Simulation summary

r²SCAN run on orthorhombic Rh1 Sc6 Zn2 (space group Immm, No. 71) finished: Fermi-level DOS projected onto Sc 3d orbitals (per eV per Sc atom) = 0.80, Fermi-level DOS projected onto Rh 4d orbitals (per eV per Rh atom) = 0.14, Fermi-level DOS projected onto Zn 3d orbitals (per eV per Zn atom) = 0.014
r²SCAN run on orthorhombic Al10 Fe2 Hf1 (space group Cmcm, No. 63) finished: Fermi-level DOS projected onto Hf 5d orbitals (per eV per Hf atom) = 0.70, Fermi-level DOS projected onto Fe 3d orbitals (per eV per Fe atom) = 0.45, Fermi-level DOS projected onto Al 3p orbitals (per eV per Al atom) = 0.097
r²SCAN run on tetragonal Ir5 Mo1 Ta4 (space group P4/mmm, No. 123) finished: Fermi-level DOS projected onto Ta 5d orbitals (per eV per Ta atom) = 0.86, Fermi-level DOS projected onto Mo 4d orbitals (per eV per Mo atom) = 0.84, Fermi-level DOS projected onto Ir 5d orbitals (per eV per Ir atom) = 0.37
r²SCAN run on Mg5NiAu4 (space group P4/mmm) finished: Fermi-level DOS projected onto Ni 3d orbitals (per eV per Ni atom) = 0.65, Fermi-level DOS projected onto Au 5d orbitals (per eV per Au atom) = 0.046
r²SCAN run on monoclinic Ag1 Al1 Zn3 (space group Cm, No. 8) finished: Fermi-level DOS projected onto Ag 4d orbitals (per eV per Ag atom) = 0.046, Fermi-level DOS projected onto Zn 3d orbitals (per eV per Zn atom) = 0.009, Fermi-level DOS projected onto Al 3p orbitals (per eV per Al atom) = 0.32
r²SCAN run on orthorhombic Ru7 V3 (space group Immm, No. 71) finished: Fermi-level DOS projected onto V 3d orbitals (per eV per V atom) = 0.74, Fermi-level DOS projected onto Ru 4d orbitals (per eV per Ru atom) = 0.79
r²SCAN run on monoclinic Ba1 Ni3 Sb2 (space group C2/m, No. 12) finished: Fermi-level DOS projected onto Ba 5d orbitals (per eV per Ba atom) = 0.42, Fermi-level DOS projected onto Ni 3d orbitals (per eV per Ni atom) = 0.70, Fermi-level DOS projected onto Sb 5s orbitals (per eV per Sb atom) = 0.024, Fermi-level DOS projected onto Sb 5p orbitals (per eV per Sb atom) = 0.38
r²SCAN run on monoclinic Cu2 O1 Sc6 (space group P21/c, No. 14) finished: Fermi-level DOS projected onto Sc 3d orbitals (per eV per Sc atom) = 0.16, Fermi-level DOS projected onto Cu 3d orbitals (per eV per Cu atom) = 0.024, Fermi-level DOS projected onto O 2p orbitals (per eV per O atom) = 0.011
r²SCAN run on rhombohedral Cu1 La1 Ni1 Zn1 (space group R3m, No. 160) finished: Fermi-level DOS projected onto La 5d orbitals (per eV per La atom) = 1.23, Fermi-level DOS projected onto La 4f orbitals (per eV per La atom) = 0.12, Fermi-level DOS projected onto Ni 3d orbitals (per eV per Ni atom) = 0.55, Fermi-level DOS projected onto Cu 3d orbitals (per eV per Cu atom) = 0.12, Fermi-level DOS projected onto Zn 3d orbitals (per eV per Zn atom) = 0.015
r2SCAN+rVV10 run on orthorhombic Ba1 Cu1 Sb2 (space group Cmcm, No. 63) finished: Fermi-level DOS projected onto Ba 5d orbitals (per eV per Ba atom) = 0.16, Fermi-level DOS projected onto Cu 3d orbitals (per eV per Cu atom) = 0.10, Fermi-level DOS projected onto Sb 5s orbitals (per eV per Sb atom) = 0.040, Fermi-level DOS projected onto Sb 5p orbitals (per eV per Sb atom) = 0.35
r²SCAN run on tetragonal As3 Ir1 Ni4 Y2 (space group P-4m2, No. 115) finished: Fermi-level DOS projected onto Y 4d orbitals (per eV per Y atom) = 0.60, Fermi-level DOS projected onto Ni 3d orbitals (per eV per Ni atom) = 0.86, Fermi-level DOS projected onto Ir 5d orbitals (per eV per Ir atom) = 1.35, Fermi-level DOS projected onto As 4s orbitals (per eV per As atom) = 0.033, Fermi-level DOS projected onto As 4p orbitals (per eV per As atom) = 0.39
r²SCAN run on monoclinic Au5 Cu2 Pd4 (space group C2/m, No. 12) finished: Fermi-level DOS projected onto Pd 4d orbitals (per eV per Pd atom) = 0.56, Fermi-level DOS projected onto Cu 3d orbitals (per eV per Cu atom) = 0.13, Fermi-level DOS projected onto Au 5d orbitals (per eV per Au atom) = 0.11
r²SCAN run on monoclinic Ag6 Al2 Zn1 (space group C2/c, No. 15) finished: Fermi-level DOS projected onto Ag 4d orbitals (per eV per Ag atom) = 0.037, Fermi-level DOS projected onto Zn 3d orbitals (per eV per Zn atom) = 0.004, Fermi-level DOS projected onto Al 3p orbitals (per eV per Al atom) = 0.33
r2SCAN+rVV10 run on AuAlTe (space group C2/m) finished: Fermi-level DOS projected onto Au 5d orbitals (per eV per Au atom) = 0.010, Fermi-level DOS projected onto Al 3p orbitals (per eV per Al atom) = 0.066, Fermi-level DOS projected onto Te 5s orbitals (per eV per Te atom) = 0.006, Fermi-level DOS projected onto Te 5p orbitals (per eV per Te atom) = 0.078
r²SCAN run on monoclinic Ce2 P1 Pt4 Si2 (space group Cm, No. 8) finished: Fermi-level DOS projected onto Ce 5d orbitals (per eV per Ce atom) = 0.37, Fermi-level DOS projected onto Ce 4f orbitals (per eV per Ce atom) = 0.96, Fermi-level DOS projected onto Pt 5d orbitals (per eV per Pt atom) = 0.25, Fermi-level DOS projected onto Si 3p orbitals (per eV per Si atom) = 0.27, Fermi-level DOS projected onto P 3p orbitals (per eV per P atom) = 0.12
r²SCAN run on Pt (space group R-3m) finished: Fermi-level DOS projected onto Pt 5d orbitals (per eV per Pt atom) = 1.60
r2SCAN+U run on orthorhombic perovskite CaCoO3 finished: Fermi-level DOS projected onto Ca 3d orbitals (per eV per Ca atom) = 0.003, Fermi-level DOS projected onto Co 3d orbitals (per eV per Co atom) = 0.040, Fermi-level DOS projected onto O 2p orbitals (per eV per O atom) = 0.043
r²SCAN run on orthorhombic Cu1 Ge2 Pr1 (space group Cmcm, No. 63) finished: Fermi-level DOS projected onto Pr 5d orbitals (per eV per Pr atom) = 0.35, Fermi-level DOS projected onto Cu 3d orbitals (per eV per Cu atom) = 0.061, Fermi-level DOS projected onto Ge 4s orbitals (per eV per Ge atom) = 0.046, Fermi-level DOS projected onto Ge 4p orbitals (per eV per Ge atom) = 0.16
r²SCAN run on pyrite IrO2 finished: Fermi-level DOS projected onto Ir 5d orbitals (per eV per Ir atom) = 0.80, Fermi-level DOS projected onto O 2p orbitals (per eV per O atom) = 0.30
r²SCAN run on monoclinic Ag11 Ca1 Zn1 (space group C2/m, No. 12) finished: Fermi-level DOS projected onto Ca 3d orbitals (per eV per Ca atom) = 0.38, Fermi-level DOS projected onto Ag 4d orbitals (per eV per Ag atom) = 0.039, Fermi-level DOS projected onto Zn 3d orbitals (per eV per Zn atom) = 0.005
r²SCAN run on Pd14PtTe (space group Amm2) finished: Fermi-level DOS projected onto Pd 4d orbitals (per eV per Pd atom) = 1.30, Fermi-level DOS projected onto Pt 5d orbitals (per eV per Pt atom) = 1.25, Fermi-level DOS projected onto Te 5s orbitals (per eV per Te atom) = 0.098, Fermi-level DOS projected onto Te 5p orbitals (per eV per Te atom) = 0.42
r²SCAN run on tetragonal Au3 Ga4 Pd1 Y2 (space group P-4m2, No. 115) finished: Fermi-level DOS projected onto Y 4d orbitals (per eV per Y atom) = 0.86, Fermi-level DOS projected onto Pd 4d orbitals (per eV per Pd atom) = 0.33, Fermi-level DOS projected onto Au 5d orbitals (per eV per Au atom) = 0.12, Fermi-level DOS projected onto Ga 4s orbitals (per eV per Ga atom) = 0.041, Fermi-level DOS projected onto Ga 4p orbitals (per eV per Ga atom) = 0.42
r²SCAN run on tetragonal Al3 Pd2 (space group I4/mmm, No. 139) finished: Fermi-level DOS projected onto Pd 4d orbitals (per eV per Pd atom) = 0.15, Fermi-level DOS projected onto Al 3p orbitals (per eV per Al atom) = 0.21
r²SCAN run on hexagonal Ba1 Ge1 Sn1 (space group P63/mmc, No. 194) finished: Fermi-level DOS projected onto Ba 5d orbitals (per eV per Ba atom) = 0.11, Fermi-level DOS projected onto Sn 5s orbitals (per eV per Sn atom) = 0.017, Fermi-level DOS projected onto Sn 5p orbitals (per eV per Sn atom) = 0.056, Fermi-level DOS projected onto Ge 4s orbitals (per eV per Ge atom) = 0.020, Fermi-level DOS projected onto Ge 4p orbitals (per eV per Ge atom) = 0.066
r²SCAN run on Ti2RhPtCu2Al2 (space group P-4m2) finished: Fermi-level DOS projected onto Ti 3d orbitals (per eV per Ti atom) = 1.56, Fermi-level DOS projected onto Rh 4d orbitals (per eV per Rh atom) = 0.39, Fermi-level DOS projected onto Pt 5d orbitals (per eV per Pt atom) = 0.21, Fermi-level DOS projected onto Cu 3d orbitals (per eV per Cu atom) = 0.31, Fermi-level DOS projected onto Al 3p orbitals (per eV per Al atom) = 0.40
r²SCAN run on tetragonal Au3 Ga1 Sn4 Sr2 (space group P-4m2, No. 115) finished: Fermi-level DOS projected onto Sr 4d orbitals (per eV per Sr atom) = 0.23, Fermi-level DOS projected onto Au 5d orbitals (per eV per Au atom) = 0.089, Fermi-level DOS projected onto Ga 4s orbitals (per eV per Ga atom) = 0.088, Fermi-level DOS projected onto Ga 4p orbitals (per eV per Ga atom) = 0.16, Fermi-level DOS projected onto Sn 5s orbitals (per eV per Sn atom) = 0.054, Fermi-level DOS projected onto Sn 5p orbitals (per eV per Sn atom) = 0.40
r²SCAN run on orthorhombic Nb1 Ni1 Y1 (space group Pmmn, No. 59) finished: Fermi-level DOS projected onto Y 4d orbitals (per eV per Y atom) = 0.60, Fermi-level DOS projected onto Nb 4d orbitals (per eV per Nb atom) = 0.91, Fermi-level DOS projected onto Ni 3d orbitals (per eV per Ni atom) = 0.31
r²SCAN run on orthorhombic Pt2 W1 (space group Cmcm, No. 63) finished: Fermi-level DOS projected onto W 5d orbitals (per eV per W atom) = 0.48, Fermi-level DOS projected onto Pt 5d orbitals (per eV per Pt atom) = 0.25
r²SCAN run on SrCdSi (space group P63/mmc) finished: Fermi-level DOS projected onto Sr 4d orbitals (per eV per Sr atom) = 0.13, Fermi-level DOS projected onto Cd 4d orbitals (per eV per Cd atom) = 0.001, Fermi-level DOS projected onto Si 3p orbitals (per eV per Si atom) = 0.029
r²SCAN run on tetragonal Hf2 Mn1 Zn1 (space group P4/mmm, No. 123) finished: Fermi-level DOS projected onto Hf 5d orbitals (per eV per Hf atom) = 0.53, Fermi-level DOS projected onto Mn 3d orbitals (per eV per Mn atom) = 0.43, Fermi-level DOS projected onto Zn 3d orbitals (per eV per Zn atom) = 0.019
r²SCAN run on rhombohedral Ba1 Pt1 Zn2 (space group R3m, No. 160) finished: Fermi-level DOS projected onto Ba 5d orbitals (per eV per Ba atom) = 0.77, Fermi-level DOS projected onto Pt 5d orbitals (per eV per Pt atom) = 0.20, Fermi-level DOS projected onto Zn 3d orbitals (per eV per Zn atom) = 0.010
r²SCAN run on orthorhombic Pd4 Ti5 Zn1 (space group Pmmm, No. 47) finished: Fermi-level DOS projected onto Ti 3d orbitals (per eV per Ti atom) = 1.11, Fermi-level DOS projected onto Pd 4d orbitals (per eV per Pd atom) = 0.26, Fermi-level DOS projected onto Zn 3d orbitals (per eV per Zn atom) = 0.019